DFT results

Calculations on neutral interstitial N (N_i) in TaNb2WP4 [Pmm2, #25] (32-atom simulation cell, with respect to the elemental phases) with PET-MAD-S 1.6 (machine-learned potential) yield an E_f of 1.68 eV.

Calculations on KNa4I5 [Immm] with WC (remark: doubtful: it includes the strain energy of another functional's geometry) yield a formation energy from the elements of -1.46 eV per atom.

With PBEsol+DMFT, we obtain for CaMgNi2In4 [Amm2, #38] a maximum PM-phase persistent d-shell moment of 0.037 μ_B and a maximum instantaneous local moment of a d shell of 0.925 μ_B.

With PET-OMat-S (machine-learned potential), we obtain for Ag5RhCo6Al4 [Fmm2, #42] a GH of 38.94 GPa, an E_VRH of 106.0 GPa, a largest normal-mode wavenumber at the simulation cell's Brillouin-zone center of 316.0 cm⁻¹, a polycrystalline Poisson's ratio ν (Hill average) of 0.361, a vL (polycrystal) of 4.678 km s⁻¹ and a S-wave velocity of the polycrystalline material of 2.179 km s⁻¹.

Calculations on a neutral Zr-site vacancy (V_Zr) (site 1 of 2) in Zr2Ti2CrN5 [R3m, #160] (40-atom simulation cell, with respect to the elemental phases) with SevenNet-l3i5 (machine-learned potential) yield an E_f of 2.95 eV.

Calculations on neutral interstitial Te (Te_i) in Hf3Sn2Se5Te5 [P1, #1] (supercell size: 30 atoms) with rev-vdW-DF2 yield a density of states within about 0.4 eV of the Fermi energy of 0.302 states/eV per atom.

With vdW-DF2, we obtain for Ga6PSb5 [P3m1, #156] a theoretical HOMO-LUMO gap of 0.000 eV.

With MACE-MPA-0 (machine-learned potential), we obtain for Ca2PtAu [P4/mmm, #123] (remark: without LO-TO splitting) a highest phonon wavenumber at q = 0 (without LO–TO splitting) of 206 cm⁻¹.

With r2SCAN+SOC, we obtain for the (11-20) face of Ti6Ta2Mo [P-3, #147] (7.8 Å thick film) (remark: doubtful: it includes the strain energy of another functional's geometry) a surface energy γ of 2.22 J m⁻².

With r2SCAN, we obtain for the (100) face of Sr2Fe2OSe2F2 [I4/mmm, #139] (6.0 Å thick film) a workfunction of 4.01 eV.

Calculations on the (11-20) surface of ZrCuGa [P-6m2] (8.3 Å film) with HSE06 (remark: doubtful: the cells may differ in a second way, such as a distortion that only some of them made, so their differences needn't come from the stated change) yield a workfunction of 4.29 eV.

With MACE-MPA-0 (machine-learned potential), we obtain for Li6TaBiO8 [Fmm2] a formation energy from the elements of -2.15 eV per atom.

With HSE06, we obtain for a substitutional Pb dopant (Pb_Al) (site 1 of 4) in Al [P31m, #157] (1 out of 54) a ΔE_sub of 1.51 eV.

With r2SCAN+D3(BJ)-ATM, we obtain for the (110) face of HfZr2NbN4 [P4/mmm, #123] (6.7 Å thick film) a density of states within about 0.2 eV of the Fermi energy of 0.419 states/eV per atom.

Calculations on Sb substituting for Ta in Ta2Co [I4/mcm] (1 in 16) with r2SCAN yield a cell parameter a of 6.096 angstrom, a unit cell dimension c of 4.973 angstrom, an average of the 15 shortest interatomic distances from the doping site of 3.009 angstrom and a volumetric strain based on volume per atom of 0.704 %.

Calculations on Se replacing Ga (Se_Ga) in zinc-blende GaP [F-43m, #216] (doped with 3.7% selenium) with HSE12 (remark: doubtful) yield a total magnetization of the cell of 1 μ_B.

With PBEsol, we obtain for Rb2RhCo2S4 [Fmmm, #69] a magnetic moment of 0.33 μB per atom.

With rMS-RPBEl, we obtain for W2Pt4Ni3 [C2/m, #12] a density of states within about 0.4 eV of the Fermi energy of 0.545 states/eV per atom.

Calculations on SrCaI4 [P2/m] with r2SCAN+D3(BJ) yield a theoretical band gap of 3.98 eV.

With PET-OMAD-S (machine-learned potential), we obtain for Pb3Sn2S2Te3 [Cm, #8] a bulk modulus K of 47 GPa.

With PBEsol, we obtain for TiTa2Mo3 [P4/mmm, #123] (remark: without LO-TO splitting) a highest phonon wavenumber at q = 0 (without LO–TO splitting) of 273 cm⁻¹.

With LDA, we obtain for Hf replacing Ta (Hf_Ta) in wolframite-type ScTaO4 [P2/c, #13] (1 out of 4) a total magnetization of the cell of 0.977 μ_B and a largest atomic spin magnetic moment of 0.114 μ_B.

Calculations on LiNaPb2Cl6 [R3] with HSE06 yield a cell parameter a of 7.109 angstrom, a unit cell dimension c of 18.72 angstrom, a ρ_calc of 3.995 g/cm3, a mean nearest-neighbour distance of 2.687 angstrom and an average distance from Cl to its 4 nearest neighbors of 2.820 angstrom.

Calculations on La3Mo2WN6 [C2/m] with r2SCAN yield a bulk modulus K of 192 GPa.

With r2SCAN, we obtain for Al replacing Ga (Al_Ga) (4-fold site) in Ba2Au4ZnGa3 [C222, #21] (1 out of 9) a density of states within about 0.4 eV of the Fermi energy of 0.505 states/eV per atom.

With SevenNet-l3i5+D3(BJ) (machine-learned potential), we obtain for SrCaCuSb [I-4m2, #119] an atomic volume of 26.8 Å^3/atom.

With r2SCAN, we obtain for the (11-20) surface of TiWN2 [P3m1] (4.6 Å film) a density of states within about 0.2 eV of the Fermi energy of 0.372 states/eV per atom.

With rev-vdW-DF2, we obtain for the (10-10) face of NiAs-type PdTe (14.4 Å thick film) a workfunction of 4.95 eV.

With HSE06, we obtain for Mg4HfZrPb2 [P4/mmm, #123] a theoretical band gap of 0.00 eV.

Calculations on CdPbS2 [C2/m] with r2SCAN+rVV10 (remark: doubtful: the cell and its end members may not have kept one structure) yield an excess enthalpy over a mechanical mixture of Fm-3m PbS and Fm-3m CdS of 25.25 meV per atom.

With HSE06, we obtain for a neutral C-site vacancy (v_C) (site 1 of 4) in Ta7VC8 [P-1, #2] (supercell size: 32 atoms) a density of states within about 0.4 eV of the Fermi energy of 0.293 states/eV per atom.

Calculations on Cr replacing Mo (Cr_Mo) in MoCuAl4 [P4/mmm, #123] (1 out of 4) with optB88-vdW (remark: doubtful: it includes the strain energy of another functional's geometry) yield a ΔE_sub of 0.39 eV.